[DFT (PBEsol)] tetragonal CeCoGe3 (space group I4mm), (1 0 0)-oriented surface, 6.4 Å thick film: density of electronic states g(E) within roughly 0.2 eV on either side of the Fermi level = 1.782 states/eV per atom, degree of spin polarisation around EF = 59.23 %, largest single-site spin moment (m_max) = 0.607 Bohr magnetons
[BEEF-vdW] Pd8In2Bi (space group Cmmm), Zn substituting for In, 1 in 6: density of electronic states g(E) within roughly 0.4 eV on either side of the Fermi level = 0.495 states/eV per atom
[DFT (PBEsol)] Ta4Rh5In (space group P4/mmm), (110) surface, 8.1 Å film: electron work function = 4.56 eV
[MACE-MPA-0 (machine-learned potential)] tetragonal Ni4Zn3Ge (space group I4/mmm): V/N = 12.2 Å^3/atom
[vdW-DF3-opt1] rhombohedral Mg3Pd3In (space group R-3m), Au_Pd, site fraction 1/12: density of electronic states g(E) within roughly 0.4 eV on either side of the Fermi level = 0.366 states/eV per atom
[DFT (PBEsol)] tetragonal MgTaN2 (space group I4_1/amd), C_N, site fraction 1/16 (remark: doubtful: the cell isn't fully relaxed): density of electronic states g(E) within roughly 0.4 eV on either side of the Fermi level = 0.222 states/eV per atom
[DFT (PBEsol)] orthorhombic Ti5Ta2Pd (space group Fmm2): density of electronic states g(E) within roughly 0.4 eV on either side of the Fermi level = 1.372 states/eV per atom
[r2SCAN meta-GGA] La2BiS (space group R-3m), (10-10) surface, 7.6 Å film: density of electronic states g(E) within roughly 0.2 eV on either side of the Fermi level = 0.724 states/eV per atom